DFT results

With hybrid DFT (HSE06), we obtain for InAsS3Se (P1) (constrained to the InPS3Se lattice) a theoretical smallest valence-to-conduction band gap at the same k-point of 3.089 eV, a Hill-averaged shear modulus GH of 11.23 GPa, an isotropic Young's modulus in the Voigt–Reuss–Hill (VRH) scheme of 28.82 GPa, a ν (Hill average) of 0.283, a polycrystalline P-wave velocity of 3.101 km s⁻¹ and a polycrystalline transverse sound velocity of 1.707 km s⁻¹.